First-principles data

ordered Cs0.75Rb0.25Cl (space group Cmmm), biaxially strained by -1% in the (001) plane
functional: PBE
maximum first-shell bond length around rubidium: 3.526 Å
εzz (z normal to the (001) plane): 0.341 %

RbC8 (space group Fddd)
functional: r2SCAN
maximum first-shell bond length around rubidium: 3.186 Å